Simulation summary

Q: What does PET-OMAD-S (machine-learned potential) give for tetragonal SrZn3Ga (space group I4mm) (remark: without LO-TO splitting)?
A: The highest Γ-point phonon frequency is 187 1/cm.

Q: What does r2SCAN give for HgZn4S2Te3 (space group R3m) (-0.5% biaxial strain in the (0001) plane)?
A: The average volume per atom is 25.9 Å3/atom.